First-principles data

r2SCAN predicts that Ca4IrAl3Si2 (Amm2, orthorhombic) has a density ρ of 3.48 g/cc, an energy relative to competing phases of 189 meV atom⁻¹, a cohesive energy of 4.05 eV/atom and a DOS at EF of 0.35 per eV per atom.
PBE predicts that Ba3Ca2ThSi3 (P4/nmm) has a density ρ of 4.49 g/cc, an energy relative to competing phases of 77 meV atom⁻¹, a cohesive energy of 3.64 eV/atom and a DOS at EF of 0.52 per eV per atom.
r2SCAN predicts that Po2O3(SO4) (Pmn21) has a density ρ of 6.68 g/cc, an energy relative to competing phases of -64 meV atom⁻¹ and a cohesive energy of 3.99 eV/atom.
r2SCAN predicts that CrNiP (Pnma, orthorhombic) has a density ρ of 6.62 g/cc, an energy relative to competing phases of -121 meV atom⁻¹, a cohesive energy of 4.45 eV/atom and a DOS at EF of 0.15 per eV per atom.
r2SCAN gives RbLaV2O7 (P63/mmc, hexagonal) a density ρ of 3.05 g/cc, an energy relative to competing phases of 58 meV atom⁻¹ and a cohesive energy of 5.97 eV/atom.
r2SCAN gives FeWN2 (P63/mmc) a density ρ of 11.36 g/cc, an energy relative to competing phases of 78 meV atom⁻¹, a cohesive energy of 5.88 eV/atom and a DOS at EF of 0.22 per eV per atom.
r2SCAN predicts that Na2SnTeO6 (P6322, hexagonal) has a density ρ of 4.82 g/cc, an energy relative to competing phases of -27 meV atom⁻¹ and a cohesive energy of 4.15 eV/atom.
PBE predicts that B2 HfOs has a density ρ of 17.66 g/cc, a cohesive energy of 8.07 eV/atom and a DOS at EF of 0.15 per eV per atom.
r²SCAN+rVV10 predicts that rock-salt TaC (Fm-3m) has a density ρ of 14.50 g/cc, an energy relative to competing phases of -39 meV atom⁻¹, a cohesive energy of 8.75 eV/atom and a DOS at EF of 0.30 per eV per atom. Measurements on it find a density of 14.65 g/cm³ (NaCl type, X-ray) and a cohesive energy of 1635 kJ/mol, or 8.473 eV per atom (B1).
optB86b-vdW gives Rb4In2O3 (C2/m, monoclinic) a density ρ of 4.29 g/cc and an energy relative to competing phases of 0 meV atom⁻¹.
r2SCAN gives Pb2Sb2O7 (lead antimonate) (Fd-3m, cubic) a density ρ of 8.32 g/cc, an energy relative to competing phases of 93 meV atom⁻¹, a cohesive energy of 4.20 eV/atom and a DOS at EF of 0.37 per eV per atom.
r2SCAN predicts that ordered CaGe0.5Si0.5N2 (I-4, tetragonal) has a density ρ of 3.92 g/cc and a cohesive energy of 5.10 eV/atom.
r²SCAN+rVV10 predicts that Li2ThTe3 (R-3) has a density ρ of 5.93 g/cc, an energy relative to competing phases of 26 meV atom⁻¹ and a cohesive energy of 4.13 eV/atom.
r²SCAN+rVV10 predicts that Sr2ZnN2 (I4/mmm, tetragonal) has a density ρ of 4.76 g/cc, an energy relative to competing phases of -149 meV atom⁻¹ and a cohesive energy of 3.80 eV/atom.
r2SCAN predicts that BaRuGe3 (I4mm, tetragonal) has a density ρ of 7.08 g/cc, an energy relative to competing phases of 120 meV atom⁻¹, a cohesive energy of 4.39 eV/atom and a DOS at EF of 0.53 per eV per atom.
r²SCAN+rVV10 predicts that CaThSi3 (Cmmm, orthorhombic) has a density ρ of 5.12 g/cc, an energy relative to competing phases of 143 meV atom⁻¹, a cohesive energy of 5.10 eV/atom and a DOS at EF of 0.47 per eV per atom.
r²SCAN+U predicts that K2NiF4-type Sr2MnO4 has a density ρ of 5.45 g/cc.
r2SCAN gives NiRh2Sb3Te3 (P212121) a density ρ of 8.46 g/cc, an energy relative to competing phases of 37 meV atom⁻¹, a cohesive energy of 3.75 eV/atom and a DOS at EF of 0.32 per eV per atom.
PBEsol predicts that LaCoSi (P4/nmm, tetragonal) has a density ρ of 6.55 g/cc and a DOS at EF of 0.44 per eV per atom.
r²SCAN+rVV10 predicts that ordered Mg0.5Hg0.5O (P63/mmc, hexagonal) has a density ρ of 8.12 g/cc, an energy relative to competing phases of 1 meV atom⁻¹ and a cohesive energy of 3.80 eV/atom.
r2SCAN predicts that Rb2U2O7 (rubidium diuranate) (P21/c, monoclinic) has a density ρ of 6.41 g/cc, an energy relative to competing phases of 12 meV atom⁻¹ and a cohesive energy of 5.99 eV/atom.
r²SCAN+rVV10 gives CaPb(OH)4 (P2/m, monoclinic) a density ρ of 4.57 g/cc, an energy relative to competing phases of 39 meV atom⁻¹ and a cohesive energy of 4.15 eV/atom.
r2SCAN gives MgRh3Te6 (P-31m, trigonal) a density ρ of 7.38 g/cc, a cohesive energy of 3.70 eV/atom and a DOS at EF of 0.199 per eV per atom.
r²SCAN+rVV10 predicts that CdP2H6I2 (C2/m, monoclinic) has a density ρ of 3.39 g/cc, an energy relative to competing phases of -23 meV atom⁻¹ and a cohesive energy of 2.54 eV/atom.